Computed values

MACE-MPA-0 (machine-learned potential) gives a neutral Ga-on-Rh antisite defect in Ir2RhGa6 (#164) (36-atom supercell, elemental reference states) a formation energy E_f of 0.85 eV.
PET-OMat-S (machine-learned potential) gives the neutral N self-interstitial in MgZr3N (#63) (30-atom supercell, elemental reference states) a formation energy E_f of -2.70 eV.
PBEsol gives a neutral O vacancy (next to 2 Fe and 2 Ni) in inverse spinel NiFe2O4 (Imma) (28-atom cell, from the pure elements) (remark: doubtful) a formation energy E_f of 3.54 eV.
r2SCAN gives a neutral vacancy on the Sb sublattice in Na3Mn2SbO6 (#12) (48-atom supercell, elemental reference states) (remark: doubtful: two programs disagree under PBEsol) a formation energy E_f of 2.33 eV.
PBEsol predicts that a neutral N vacancy (next to 2 In, 3 Sc and 1 Y) in YSc4InN6 (Pm) (24-atom cell, from the pure elements) has a formation energy E_f of 2.26 eV.
PET-OMat-S (machine-learned potential) predicts that a neutral vacancy on the Au sublattice (site 2 of 5) in Au5Ag (#38) (Ag-rich limit, 36-atom supercell) has a formation energy E_f of 0.43 eV.
LDA predicts that a neutral O interstitial in GaAl4As2Sb3 (#1) (40-atom supercell, elemental reference states) (remark: doubtful: it includes the strain energy of another functional's geometry) has a formation energy E_f of -1.98 eV.
MS1 predicts that a neutral Si vacancy (site 2 of 6) in SnSi6C2Ge5 (P1) (28-atom cell, from the pure elements) (remark: doubtful: it includes the strain energy of another functional's geometry) has a formation energy E_f of 1.19 eV.
PBEsol gives a neutral B interstitial in Ti3Cu (#223) (Ti-rich limit, 32-atom supercell) a formation energy E_f of 0.76 eV.
HSE06 predicts that a neutral vacancy on the In sublattice (12-fold site) in Ca3In4Ge2 (#157) (27-atom supercell, elemental reference states) (remark: doubtful: it includes the strain energy of another functional's geometry) has a formation energy E_f of 0.29 eV.
PBEsol gives a neutral vacancy on the C sublattice (next to 6 Ti) in Ti2MoC2Si (#186) (48-atom supercell, elemental reference states) a formation energy E_f of 1.94 eV.
r2SCAN gives a neutral vacancy on the Ni sublattice in NiCu3 (#123) (Ni-rich limit, 32-atom supercell) a formation energy E_f of 1.17 eV.
optB88-vdW predicts that a neutral vacancy on the Zr sublattice in Zr2Ru3In (#123) (24-atom supercell, elemental reference states) (remark: doubtful: it includes the strain energy of another functional's geometry) has a formation energy E_f of 4.89 eV.
PET-OMat-S+D3(BJ) (machine-learned potential) gives a neutral vacancy on the As sublattice (site 1 of 3) in In2NAs (#1) (24-atom supercell, elemental reference states) a formation energy E_f of 1.02 eV.
PBEsol gives a neutral Mo-on-As antisite defect in MoPAs (#12) (36-atom supercell, elemental reference states) a formation energy E_f of 2.42 eV.
r2SCAN gives a neutral S vacancy (site 7 of 7) in Hf2Sn2S7Se (Pm) (24-atom cell, from the pure elements) (remark: doubtful: it includes the strain energy of another functional's geometry) a formation energy E_f of 2.22 eV.
PBEsol predicts that a neutral vacancy on the Cu sublattice (site 3 of 3) in Mg2Cu5Ga4 (#69) (33-atom supercell, elemental reference states) has a formation energy E_f of 0.71 eV.
LDA predicts that a neutral vacancy on the Cd sublattice (site 5 of 6) in MgCd6Se6Te (#160) (42-atom supercell, elemental reference states) (remark: doubtful: it includes the strain energy of another functional's geometry) has a formation energy E_f of 3.64 eV.
r2SCAN predicts that a neutral Ni-on-Al antisite defect (12-fold site) in TiNiAl2 (#156) (36-atom supercell, elemental reference states) has a formation energy E_f of -0.70 eV.
r2SCAN gives a neutral vacancy on the Ag sublattice (site 2 of 2) in Ag4GeSb3Te8 (#166) (32-atom supercell, elemental reference states) a formation energy E_f of -0.03 eV.
vdW-DF2 predicts that a neutral Cs-on-K antisite in Cs2KRhF6 (Fm-3m) (40-atom cell, from the pure elements) (remark: doubtful: it includes the strain energy of another functional's geometry) has a formation energy E_f of 1.75 eV.
BEEF-vdW gives a neutral vacancy on the Tl sublattice (site 1 of 2) in FrTl3I4 (#65) (32-atom supercell, elemental reference states) (remark: doubtful: it includes the strain energy of another functional's geometry) a formation energy E_f of 2.11 eV.
SevenNet-0 (machine-learned potential) predicts that a neutral Cs vacancy (16-fold site) in Cs4Cu2SbBi (Amm2) (32-atom cell, from the pure elements) has a formation energy E_f of 0.62 eV.
PBEsol predicts that the neutral Ti self-interstitial in Ba3Ti2InO9 (#164) (30-atom supercell, elemental reference states) has a formation energy E_f of -2.86 eV.